Calculated properties

Calculations on gaseous SiH(NEt2)2 (name: bis(diethylamido)hydridosilicon) with ωB97X-D3(BJ) yield a Si-H distance (center to ligand) of 1.508 Å, a shortest Si-N distance (center to ligand) of 1.721 Å, a longest Si-N distance (center to ligand) of 1.728 Å, a smallest H-Si-N angle of 103 degrees, a largest H-Si-N angle of 114 degrees and a N-Si-N angle of 109 degrees.

With transition-state theory on rev-vdW-DF2//r2SCAN+rVV10, we obtain for the reaction AsH3 → AsH2* + H* (opening one of the surface's Si-Si bonds) on Si(110), with one H on each top Si atom (1.25 nm² cell, gas at 10 Pa) (remark: this method missed its lab check on sticking probabilities; the product can fall back, so it assumes a further step that takes 1 s; with estimated vibrations) a log10 of the net rate per site in s⁻¹, ignoring competing reactions (150 °C) of -22.0, a log10 of the net rate per site in s⁻¹, ignoring competing reactions (250 °C) of -17.5, a log10 of the net rate per site in s⁻¹, ignoring competing reactions (350 °C) of -14.4 and a log10 of the net rate per site in s⁻¹, ignoring competing reactions (450 °C) of -13.4.

Calculations on *H₂O + *F → *HF + *OH on Mo(111) with harmonic transition-state theory on rev-vdW-DF2 (remark: this method missed its lab check on barriers; a lower minimum lies just before the saddle) yield a log10 of the forward rate constant in s⁻¹ (200 °C, per site at unit coverages) of 6.4, a log10 of the forward rate constant in s⁻¹ (300 °C, per site at unit coverages) of 7.4 and a log10 of the forward rate constant in s⁻¹ (400 °C, per site at unit coverages) of 8.1.

With transition-state theory on HSE06-D3(BJ)//r2SCAN+rVV10, we obtain for H2 adsorbed on a full inhibitor layer of butylphosphonic acid (bound by BuPO3H2 + OH* → PC4H10O3* + H2O; 3.4 per nm²) on non-crystalline SiO₂ with 4.1 surface OH groups per square nanometer (surface cell area 1.45 nm²) (remark: r2SCAN+rVV10 missed its lab check on layers' densities and losses; one patch of a glass that a learned potential made; the slab has a lower form) a log10 of the rate constant of molecular desorption in s⁻¹ (150 °C) of 12.7, a log10 of the rate constant of molecular desorption in s⁻¹ (250 °C) of 12.9, a log10 of the rate constant of molecular desorption in s⁻¹ (350 °C) of 12.9 and a log10 of the rate constant of molecular desorption in s⁻¹ (450 °C) of 12.9.

Calculations on HBr/InP(110) (8.2 molecules nm⁻² adsorbed on the clean surface) (1.47 nm² supercell) with r2SCAN+rVV10 (remark: a rebuilt layer, which a real surface needn't reach; from a provisional projection) yield a mean H-P ICOHP (added H bonded to 1 P) of -6.57 eV and a mean H-P bond order ICOBI (added H bonded to 1 P) of 0.95.

With LAK on r2SCAN geometries, we obtain for an O atom (bonded to 1 In, 2 Ga and 1 Zn at 1.93 to 2.19 Å) in low-density amorphous structure of InGaZnO₄ at 5.24 grams per cubic centimetre (non-defective cell, melt-quench realization 1) (remark: such values missed their lab check; a learned potential made the glass) a quadrupole coupling C_Q of ¹⁷O of -1.71 MHz.

Calculations on a C atom (in C4H12NSi; bonded to 3 H and N; one of 2 alike) of reacted SiMe2(NMe2)2 (split into C4H12NSi (on Hf and O) and C2H6N (on Hf)) on clean (-111) face of HfO₂ in the monoclinic phase (adsorption density 0.76 nm⁻²) with r2SCAN+rVV10 (remark: other products may be lower) yield a shortest bond length C-H of 1.09 Å, a longest bond length C-H of 1.10 Å, a bond length C-N of 1.47 Å and a height above the adsorbate-free surface's top heavy atom of 2.2 Å.

Calculations on AlMe2Cl adsorbed on Ge(110), with one H on each top Ge atom (coverage 0.74 per nm², intact) with r2SCAN+rVV10 (remark: not checked against measurements) yield an adsorption energy (against half a free [AlMe2Cl]2 molecule) of 0.17 eV.

With r2SCAN ΔSCF on r2SCAN+rVV10 geometries, we obtain for a C atom (in C2H6Al; bonded to 3 H and Al) of the adsorbed product of the step AlMe3 → AlMe2* + Me* on bare W(110) surface (adsorption density 0.88 nm⁻²) (remark: its lab check passed, but had no case like this; the product may have lower forms) a core-level C 1s binding energy (from the Fermi level, calibrated to one measured line) of 283.26 eV.

With HSE, we obtain for a defect pair of an In monovacancy and substitutional F on the O site in cubic indium(III) oxide (charge -1, spin 1/2, on the In site with 6 O at a mean 2.19 Å, about C1 symmetry, nucleus: In with 6 O at 2.11 to 2.27 Å, 2.27 Å from the atom with the most spin) (remark: this charge is never the stable one; the sign means little, as η is near 1) a quadrupole coupling eQVzz/h of ¹¹⁵In of -203 MHz and a field-gradient asymmetry η of 0.94.

With RPBE on rescaled rev-vdW-DF2 geometries, we obtain for Mg_Si in CoSi(100) (Co/Si-terminated, site depth 0.6 Å) (remark: the same calculation in rev-vdW-DF2 missed its lab check on pure metals) a segregation energy (from the like site 4.4 Å deep, negative if this site is favored) of -0.39 eV.

Calculations on the band of the C-H stretch of CH3 bonded to Ru and Si (the highest in wavenumber of 3 such; 2 modes per cell) at the reacting site before the step Cl* + SiMe3* → SiMe3Cl (earlier: SiMe3Cl dissociates at its bond to Cl) on pristine Ru(0001) (1.0 nm² surface cell) with rev-vdW-DF2 (remark: such values missed their lab check in r2SCAN+rVV10) yield a harmonic wavenumber (intensity-weighted mean) of 2937 cm-1.